* SnGdN (P4/nmm, #129): MACE-MPA-0 (machine-learned potential) (remark: without LO-TO splitting) highest-frequency Γ mode without LO–TO splitting 480 cm^-1
* Ge3SnO8 (C2/m): r2SCAN (remark: without LO-TO splitting) highest-frequency Γ mode without LO–TO splitting 828 cm^-1